At the HSE06+D3 level, Zr2SnS6 (space group P-3m1) shows a computed minimum direct band gap of 2.512 eV and a reciprocal of the direction-averaged inverse hole effective mass of 0.419 m0. At the HSE06 hybrid DFT level, Zn₂CuP₂O₈ (space group P-1) shows a d_max from O to its first coordination shell of 1.555 angstrom. At the WC level, CdSe (cadmium(II) selenide) (space group Fm-3m) (+5.4% shear strain between [110] and [001]) shows a density of states within about 0.2 eV of the Fermi energy of 0.282 states/eV per atom, a ⟨vF⟩ of 4.304 10⁵ m/s, a strain energy Es of 5.394 meV atom⁻¹ and a stress in shear of 1.431 GPa. According to DFT (PBEsol), CoAgRb₂Cl₆ (space group P-3m1) (remark: doubtful) has a static dielectric constant of 6.9. According to QSGW, GaBN₂ (space group P3m1) (+1% biaxial strain in the (0001) plane) has a computed VBM–CBM gap of 5.57 eV. According to MACE-MPA-0 (machine-learned potential), Ti6Al2O (space group P-3m1) (remark: doubtful: the cell is unstable against strain in DFT) has a modulus of rigidity (Hill average) of 72.37 GPa, a Young's modulus E in the Hill approximation of 187.9 GPa, a C11 of 239.7 GPa, a C12 of 124.0 GPa, a C13 of 96.01 GPa and a C33 of 286.8 GPa. At the HISS level, Bi₄Cu₂Ag (space group R-3m) shows a density of states within about 0.2 eV of the Fermi energy of 0.382 states/eV per atom. At the HISS level, Sc₂OS₂ (space group P4/nmm) (remark: doubtful) shows a computed VBM–CBM gap of 0.71 eV.